Simulation summary

When YAgHfS4 in Imma is calculated with DFT-PBEsol, the shear modulus (Hill average) is 25.00 GPa, the Young's modulus (Hill average) is 67.27 GPa and the Poisson's ratio (Hill average) is 0.345.
We ran DFT-PBEsol on Mg2Cd2HgSeTe4 in Cm and found that its shear modulus (Hill average) is 13.10 GPa, its Young's modulus (Hill average) is 35.46 GPa, its highest zone-centre vibration of the computed cell is 277.2 cm⁻¹, its energy of mixing from Cd4HgSeTe4 and Mg4HgSeTe4 in the Imm2 structure is 2.119 meV/atom, its Poisson's ratio (Hill average) is 0.354 and its longitudinal speed of sound in a polycrystal is 3.268 km/s.
We ran PET-MAD-S 1.6 (machine-learned potential) on MgSc3In in Cmcm and found that its shear modulus (Hill average) is 26.47 GPa, its Young's modulus (Hill average) is 68.19 GPa, its Poisson's ratio (Hill average) is 0.288, its longitudinal speed of sound in a polycrystal is 4.755 km/s, its transverse speed of sound in a polycrystal is 2.595 km/s and its elastic Debye temperature is 302.3 K.
We ran PET-OMat-S (machine-learned potential) on ZrTa2Ir2Ga2 in R-3m and found that its shear modulus (Hill average) is 62.76 GPa, its Young's modulus (Hill average) is 163.9 GPa, its elastic constant C11 is 258.0 GPa, its elastic constant C12 is 121.3 GPa, its elastic constant C13 is 96.47 GPa and its elastic constant C33 is 163.0 GPa.
We ran MEAM (force field) on MnFe3Ni in R3m and found that its shear modulus (Hill average) is 50.21 GPa, its Young's modulus (Hill average) is 136.9 GPa, its elastic constant C11 is 260.5 GPa, its elastic constant C12 is 132.7 GPa, its elastic constant C13 is 112.9 GPa and its elastic constant C33 is 270.8 GPa.
When Ti5Pt5Ge2Si3 in Imm2 is calculated with SevenNet-l3i5 (machine-learned potential), the shear modulus (Hill average) is 41.05 GPa, the Young's modulus (Hill average) is 113.0 GPa and the Poisson's ratio (Hill average) is 0.377.
When ZnCd2Hg2Se2Te3 in Cm is calculated with Stillinger-Weber (force field), the shear modulus (Hill average) is 20.29 GPa, the Young's modulus (Hill average) is 53.50 GPa, the highest zone-centre vibration of the computed cell is 287.5 cm⁻¹, the energy of mixing from Cd3Hg2Se2Te3 and Zn3Hg2Se2Te3 in the Cm structure is 9.112 meV/atom, the Poisson's ratio (Hill average) is 0.318 and the longitudinal speed of sound in a polycrystal is 3.358 km/s.
We ran SevenNet-l3i5 (machine-learned potential) on La2C2O in C2/c and found that its shear modulus (Hill average) is 27.71 GPa, its Young's modulus (Hill average) is 75.68 GPa, its Poisson's ratio (Hill average) is 0.366, its longitudinal speed of sound in a polycrystal is 4.843 km/s, its transverse speed of sound in a polycrystal is 2.228 km/s and its elastic Debye temperature is 280.5 K.
We ran MACE-MPA-0 (machine-learned potential) on Nb3VGa2C2 in P3m1 and found that its shear modulus (Hill average) is 84.39 GPa, its Young's modulus (Hill average) is 216.6 GPa, its elastic constant C11 is 277.6 GPa, its elastic constant C12 is 114.7 GPa, its elastic constant C13 is 124.3 GPa and its elastic constant C33 is 224.5 GPa.
We ran DFT-r2SCAN on Sr2ZrMnO6 in Fm-3m (remark: not the ground state) and found that its shear modulus (Hill average) is 109.6 GPa, its Young's modulus (Hill average) is 273.6 GPa, its elastic constant C11 is 357.5 GPa, its elastic constant C12 is 93.29 GPa, its elastic constant C44 is 96.68 GPa and its largest spin moment on one atom is 2.596 μB.
We ran PET-OMat-S (machine-learned potential) on Y5Bi4Te in I4/m and found that its shear modulus (Hill average) is 28.60 GPa, its Young's modulus (Hill average) is 72.45 GPa, its elastic constant C11 is 112.6 GPa, its elastic constant C12 is 27.72 GPa, its elastic constant C13 is 14.22 GPa and its elastic constant C33 is 128.1 GPa.
When LaPtSi2 in Cmcm is calculated with PET-MAD-S 1.6 (machine-learned potential), the shear modulus (Hill average) is 50.44 GPa, the Young's modulus (Hill average) is 129.5 GPa, the Poisson's ratio (Hill average) is 0.283, the longitudinal speed of sound in a polycrystal is 4.505 km/s, the transverse speed of sound in a polycrystal is 2.476 km/s and the elastic Debye temperature is 304.3 K.
When YRhZn2Cd2 in Imm2 is calculated with DFT-PBEsol (remark: doubtful: the cell is unstable against strain in DFT), the shear modulus (Hill average) is 41.87 GPa, the Young's modulus (Hill average) is 111.2 GPa, the Poisson's ratio (Hill average) is 0.328, the longitudinal speed of sound in a polycrystal is 4.329 km/s, the transverse speed of sound in a polycrystal is 2.192 km/s and the elastic Debye temperature is 282.4 K.
When YRhZnCd3 in R3m is calculated with SOGGA, the shear modulus (Hill average) is 49.60 GPa, the Young's modulus (Hill average) is 128.8 GPa, the highest zone-centre vibration of the computed cell is 285.7 cm⁻¹, the energy of mixing from YRhZn4 and YRhCd4 in the F-43m structure is 28.28 meV/atom and the Poisson's ratio (Hill average) is 0.299.
When Co3PdNi2 in P-6m2 is calculated with PET-OMat-S (machine-learned potential), the shear modulus (Hill average) is 82.85 GPa, the Young's modulus (Hill average) is 215.3 GPa, the elastic constant C11 is 307.7 GPa, the elastic constant C12 is 137.5 GPa, the elastic constant C13 is 99.83 GPa and the elastic constant C33 is 320.2 GPa.
We ran PET-MAD-S 1.6 (machine-learned potential) on ScPb2 in P21/m and found that its shear modulus (Hill average) is 24.88 GPa, its Young's modulus (Hill average) is 65.54 GPa, its Poisson's ratio (Hill average) is 0.317, its longitudinal speed of sound in a polycrystal is 3.087 km/s, its transverse speed of sound in a polycrystal is 1.597 km/s and its elastic Debye temperature is 179.5 K.